Task: estimate the r2SCAN result for a (112)-oriented tetragonal AgAuF₄ surface (I4/mcm, no. 140) (F-terminated, with 2 F beneath, from the bulk band edges).
Answer: CBM depth below vacuum 6.23 eV

Q: What does HSE06 give for the (110) surface of CuGaTeS (I212121) (ending in CuGaTe2 over CuGaS2, from the bulk band edges)?
A: The CBM depth below vacuum is 4.13 eV.

Q: What does r2SCAN+rVV10 give for the (10-10) surface of RbMgCl3 (P63/mmc) (ending in 2 Cl over RbMg2Cl, from the bulk band edges)?
A: The CBM depth below vacuum is 1.45 eV.

Q: What does HSE06 give for the (001) surface of MgCdS2 (P-4m2) (ending in half a plane of Cd over S and Cd, from the bulk band edges)?
A: The CBM depth below vacuum is 3.34 eV.

Q: What does HSE06 give for a (100)-oriented monoclinic ZrCl₄ surface (P2/c, no. 13) (Cl-terminated, with Cl and Zr beneath, from the bulk band edges)?
A: The CBM depth below vacuum is 4.03 eV.

Task: estimate the r2SCAN result for a (100)-oriented tetragonal Mg₂CoH₅ surface (P4/nmm, no. 129) (terminated by 2 H, with Mg₂CoH beneath, from the bulk band edges).
Answer: CBM depth below vacuum 3.50 eV

Task: estimate the HSE06 result for a (112̄0)-oriented rhombohedral Sr₃CoIrO₆ surface (R3̄c, no. 167) (terminated by 2 Sr, with 2 O beneath, from the bulk band edges).
Answer: CBM depth below vacuum 1.51 eV

Q: What does r2SCAN+rVV10 give for the (111) surface of Cu2HgSiTe2Se2 (Fmm2) (ending in half a plane of Hg over Se, from the bulk band edges)?
A: The CBM depth below vacuum is 4.78 eV.

Q: What does r2SCAN give for a (100)-oriented cubic NiCoCr₄S₈ surface (F4̄3m, no. 216) (Cr₂S₄-terminated, with Co, Cr₂S₄ and Ni beneath, from the bulk band edges)?
A: The CBM depth below vacuum is 5.72 eV.

Task: estimate the r2SCAN result for a (110)-oriented tetragonal MgGa₂O₄ surface (P4₁22, no. 91) (terminated by half a layer of Ga, with MgGaO₄ and Ga beneath, from the bulk band edges).
Answer: CBM depth below vacuum 3.13 eV

Q: What does r2SCAN give for the (20-1) surface of Zn3Mn3O8 (C2/m) (ending in Zn over O, from the bulk band edges)?
A: The CBM depth below vacuum is 5.15 eV.

Task: estimate the r2SCAN result for a (201̄)-oriented monoclinic Fe₂InO₄ surface (P2/c, no. 13) (O-terminated, with Fe, O, O, In, O, Fe and O beneath, from the bulk band edges).
Answer: CBM depth below vacuum 4.39 eV

Task: estimate the r2SCAN result for the (010) surface of Mg14CdZnO16 (Pmmm) (ending in Mg4O4 over Mg3ZnO4, from the bulk band edges).
Answer: CBM depth below vacuum 0.85 eV

Task: estimate the r2SCAN+rVV10 result for a (100)-oriented tetragonal GeTe₂ surface (I4̄2d, no. 122) (terminated by half a layer of Te, with Ge beneath, from the bulk band edges).
Answer: CBM depth below vacuum 4.35 eV

Q: What does HSE06 give for a (101̄)-oriented monoclinic Au₃F₈ surface (P2₁/c, no. 14) (F-terminated, with AuF₂ beneath, from the bulk band edges)?
A: The CBM depth below vacuum is 5.74 eV.

Q: What does r2SCAN+rVV10 give for a (100)-oriented CuAu-ordered GaSb₀.₅As₀.₅ surface (GaSb-terminated, with GaAs beneath, from the bulk band edges)?
A: The CBM depth below vacuum is 4.50 eV.

Task: estimate the r2SCAN result for the (101) surface of Cu2ScO4 (I41/a) (ending in O over O and 3 Cu, from the bulk band edges).
Answer: CBM depth below vacuum 6.46 eV

Q: What does HSE06 give for a (100)-oriented tetragonal Ca₄GeSe₅ surface (I4, no. 79) (GeSe-terminated, with CaSe beneath, from the bulk band edges)?
A: The CBM depth below vacuum is 2.57 eV.

Q: What does r2SCAN give for the (111) surface of Li4GeO4 (Cmcm) (ending in O over Li and 2 Li, from the bulk band edges)?
A: The CBM depth below vacuum is 1.19 eV.

Task: estimate the HSE06 result for the (100) surface of HfTiS4 (C2/m) (ending in 2 S over HfTi, from the bulk band edges).
Answer: CBM depth below vacuum 5.52 eV

Q: What does r2SCAN give for a (112̄0) slab of hexagonal La₃WO₆(BO₃) (P6₃, no. 173) (La-terminated, with La and 2 O beneath, from the bulk band edges)?
A: The CBM depth below vacuum is 1.46 eV.

Task: estimate the HSE06 result for a (201̄)-oriented monoclinic Sc₂GeTe₄ surface (C2/m, no. 12) (Te-terminated, with Sc beneath, from the bulk band edges).
Answer: CBM depth below vacuum 4.23 eV

Q: What does HSE06 give for a (100)-oriented orthorhombic YBO₃ surface (Cmcm, no. 63) (YBO₃-terminated, with O beneath, from the bulk band edges)?
A: The CBM depth below vacuum is 0.16 eV.

Task: estimate the HSE06 result for a (110)-oriented cubic ordered Mg₀.₂₅Hg₀.₇₅Te surface (P4̄3m, no. 215) (Hg₂Te₂-terminated, with MgHgTe₂ beneath, from the bulk band edges).
Answer: CBM depth below vacuum 4.81 eV

Task: estimate the HSE06 result for a (100)-oriented tetragonal Ba₄Zr₃TiO₁₂ surface (P4/mmm, no. 123) (Ba₄O₄-terminated, with Zr₃TiO₈ beneath, from the bulk band edges).
Answer: CBM depth below vacuum 1.02 eV

Task: estimate the HSE06 result for the (10-1) surface of LaAsO3 (P21/m) (ending in As over 2 O, from the bulk band edges).
Answer: CBM depth below vacuum 2.31 eV

Q: What does r2SCAN+rVV10 give for a (100)-oriented monoclinic SnP₂O₆ surface (P2₁/c, no. 14) (Sn-terminated, with O beneath, from the bulk band edges)?
A: The CBM depth below vacuum is 1.99 eV.

Q: What does r2SCAN give for the (110) surface of Ti3Sn2O10 (Cmm2) (ending in 5 O over Ti2Sn3, from the bulk band edges)?
A: The CBM depth below vacuum is 5.75 eV.

Q: What does r2SCAN+rVV10 give for the (101) surface of Sn2Se3 (Pnma) (ending in Sn over half a plane of Se and Se, from the bulk band edges)?
A: The CBM depth below vacuum is 4.44 eV.

Task: estimate the r2SCAN+rVV10 result for the (011) surface of C6H4CuN5 (P-1) (ending in half a plane of H over H, from the bulk band edges).
Answer: CBM depth below vacuum 2.22 eV

Task: estimate the HSE06 result for the (001) surface of Ba2UO2(PO4)2 (C2/m) (ending in O over O and Ba, from the bulk band edges).
Answer: CBM depth below vacuum 3.27 eV

Task: estimate the HSE06 result for the (40-1) surface of MgNb3O8 (Cm) (ending in 0.5 O (out of 2 O) over O, from the bulk band edges).
Answer: CBM depth below vacuum 3.83 eV